{"compound": "iron palladium (FePd)", "space_group": "R-3m", "method": "vdW-DF", "calculated band gap [eV]": 0.00}
{"compound": "GaAl2Sb3", "space_group": "P3m1", "system": "+2.4% biaxial strain in the (10-10) plane, other dimensions held", "method": "GW (G0W0 from PBE)", "calculated band gap [eV]": 0.73}
{"compound": "cubic perovskite rubidium trifluorozincate", "system": "-1% biaxial strain in the (110) plane", "method": "HSE06@PBE", "calculated band gap [eV]": 6.35}
{"compound": "Hf2CS MAX phase", "method": "r²SCAN+rVV10", "calculated band gap [eV]": 0.00}
{"compound": "CaGa4O7", "space_group": "C2/c", "method": "HSE06@PBE", "calculated band gap [eV]": 4.16}
{"compound": "SnSiC2", "space_group": "P-4m2", "system": "on the lattice of GeSiC2", "method": "B3LYP", "calculated band gap [eV]": 2.63}
{"compound": "WMoO6", "space_group": "Amm2", "system": "+2.4% shear strain between [100] and [010]", "method": "GW (G0W0 from PBE)", "calculated band gap [eV]": 2.33}
{"compound": "WSSe", "system": "isolated sheet", "method": "r2SCAN", "calculated band gap [eV]": 1.85}
{"compound": "berlinite (aluminum orthophosphate)", "system": "+3% uniaxial strain along [11-20], other dimensions held", "experimental value": "unstrained AlPO4 (phase not stated): optical gap = 8.1 eV", "method": "LDA", "calculated band gap [eV]": 5.71}
{"compound": "ordered Sn0.25Si0.75O2", "space_group": "C2/m", "system": "-2% uniaxial strain along [010]", "method": "PBEsol", "calculated band gap [eV]": 3.53}
{"compound": "Ga2B2N3As", "space_group": "Pmm2", "method": "optB88-vdW", "calculated band gap [eV]": 1.06}
{"compound": "SnSc2Te4", "system": "sheet", "method": "r2SCAN", "calculated band gap [eV]": 0.82}